Calculated properties

TiAs2O6F2 [P-3m1] was studied in optB86b-vdW (remark: doubtful), where its hole mass (harmonic mean over directions) equals 2.104 m_e.